Simulation summary

AlB2(10-12) (P6/mmm)/KLaO2(0001) (R-3m), fit 2 | r2SCAN+rVV10 (remark: this method failed a lab check: work of separation) | work of separation 0.485 J/m²
NdCd(100) (Pm-3m)/Ba2CaWO6(110) (I4/m) | r2SCAN+rVV10 | shortest distance across 2.48 Å | interface dipole 0.617 eV